DFT results

an isolated neutral Te–Ta atom pair (lowest electronic state found, relative to the separate atoms) was studied in scalar-relativistic ωB97M-V (remark: not checked against measurements), where its interaction energy (0.9 Å apart) equals 460.2 eV and its interaction energy (1 Å apart) equals 294.4 eV.

A metal with a share of the trapped electrons at interstitial H (charge -1; with two electrons trapped on metals) in amorphous InGaZnO4 (cooled at 3 K/ps) was studied in r2SCAN ΔSCF (remark: not checked against measurements; a learned potential made the glass; some sites may ionize in a larger cell; some sites aren't minima in HSE06; most sites include a lasting rearrangement of the glass; most sites are probably less stable than at charge +1), where its scatter (1σ) of the core-level In 3d binding-energy shift (over 28 sites where that is In) equals 0.33 eV.